Simulation summary

WN (P63/mmc), +1.5% uniaxial deformation along [1-100] | SevenNet-0 (machine-learned potential) | strain energy per atom: 2.275 meV/atom | uniaxial stress σ (positive in tension): 4.698 GPa
rocksalt KF | GW (G0W0@PBEsol) | calculated band-gap energy: 9.54 eV [experiment: band gap = 10.9 eV (rocksalt, 80 K, direct, Γ15(3/2)-Γ1 interband threshold, optical absorption)]
Tm2V2O7 (Fd-3m) | PBE+U (remark: 4f levels left out) | calculated band gap on the k-point mesh, which may exceed the true gap (0 if below 0.1 eV): 1.16 eV
Ti10CrSb5 (I422) | PBE | atomic volume: 18.2 A^3/atom
Co2CuAl2 (R-3m) | EAM (force field) | elastic stiffness coefficient c44: 38.38 GPa | Hill-averaged Poisson ratio: 0.318 | v_L (polycrystal): 4.847 km/s | polycrystalline transverse sound velocity: 2.503 km/s | Debye temperature Θ_D from the average sound velocity: 352.6 K
InAlO3 (Pm-3m), at 8 GPa | LDA (VWN) | electronic density of states near the Fermi level (within about 0.2 eV): 0.253 states/eV per atom
ordered In0.8Al0.2P (R3m), +2% [0001] uniaxial strain, lateral dimensions fixed | r2SCAN+rVV10 | electron effective mass m*: 0.10 mₑ
ordered GaTe0.25Se0.5S0.25 (P3m1) | PBE+D3 | calculated smallest valence-to-conduction band gap at the same k-point: 0.636 eV